- ThCr2Si2-type TbFe2Ge2 (I4/mmm): PBEsol+DMFT largest paramagnetic-state d-shell local moment at long times 0.567 Bohr magnetons, maximum short-time (τ = 0) d-shell moment 1.822 Bohr magnetons, effective mass enhancement 1.631
- ScCuB (Cmcm), (100)-oriented surface, 5.1 Å thick: DFT-HSE06 computed band-gap energy 0.00 eV
- Nb2Ir2In (P4/mbm), (100) surface, 7.7 Å film: rev-vdW-DF2 (remark: doubtful: it includes the strain energy of another functional's geometry) specific surface energy 2.46 J/m²
- CuInCl4 (I-4), neutral missing Cu atom (v(Cu)), 30 atoms per supercell, pure elements as reference: AM05 (remark: doubtful: it includes the strain energy of another functional's geometry) formation energy E_f 0.45 eV
- CaMgP2Se6 (R3), two-dimensional crystal, 2 monolayers: HSE06+D3 conduction band minimum below the vacuum level 3.71 eV
- AgHg2InS4 (Cm): DFT (LDA) computed ε(lowest unoccupied) − ε(highest occupied) 0.032 eV
- Sb8Te3 (C2/m), neutral N interstitial (N(i)), 33-atom simulation cell, Sb-rich chemical potentials: rVV10 formation energy E_f 2.24 eV
- CaCuP2, (100)-cut slab, roughly 10 angstroms thick, using the ordered phase's crystallographic axes: HSEsol computed band-gap energy 0.00 eV
- MnAg2Au6Cu2 (C2/m): HISS computed band-gap energy 0.00 eV
- MgY2Cd4 (C2/m): DFT-r2SCAN incompressibility 60 GPa
- Bi2Sb2S3Te3, substitutional Zr on the Bi site (Zr(Bi)) in a sheet, on 1 of 4 sublattice sites: DFT-r2SCAN ΔE_sub -2.70 eV
- HfTi7N8 (Cmmm), neutral N interstitial (N(i)), 32-atom host supercell: DFT (LDA) DOS within ~0.4 eV of E_F 0.385 states/eV per atom
- Ti6CuNi (P4/mmm): DFT (LDA) DOS within ~0.4 eV of E_F 1.149 states/eV per atom
- FrY2F7 (Cmmm), neutral missing F atom (v(F)) (site 2 of 3), 30-atom host supercell: DFT-PBEsol net spin magnetization integrated over the cell 1 Bohr magnetons, highest spin moment of any atom 0.051 Bohr magnetons
- ZrPtZn2 (F-43m), (110)-oriented surface, 4.5 Å thick: DFT-HSE06 computed band-gap energy 0.00 eV
- HfNbTi2O8 (Immm): PBEsol+DMFT largest paramagnetic-state d-shell local moment at long times 0.633 Bohr magnetons, maximum short-time (τ = 0) d-shell moment 1.492 Bohr magnetons